DFT results

1. ZrMoN$_{2}$ (P$\bar{6}$m2, No. 187): PBEsol K$_{0}$ 302 GPa
2. Co$_{3}$Pt$_{2}$Cu$_{3}$ (P4mm, No. 99): MACE-MPA-0 (machine-learned potential) K$_{0}$ 170 GPa